HCHO adsorbed on the Rh (100) facet
functional: rev-vdW-DF2
zero-point energy change on adsorption (ΔZPE): 0.02 eV
Bader net charge Q_ads: -0.52 e
ΔΦ_ads at an area of 1.16 nm² per adsorbate: -0.20 eV
highest harmonic wavenumber of the adsorbate: 2869 1/cm

ring species CH(SiCl3)CHCHCHCH adsorbed on HfSi(210) with Si as the outermost layer (b axis shortest, a axis longest)
functional: rev-vdW-DF2
zero-point energy change on adsorption (ΔZPE): -0.02 eV
Bader net charge Q_ads: -0.28 e
ΔΦ_ads at an area of 1.07 nm² per adsorbate: -0.41 eV
highest harmonic wavenumber of the adsorbate: 3137 1/cm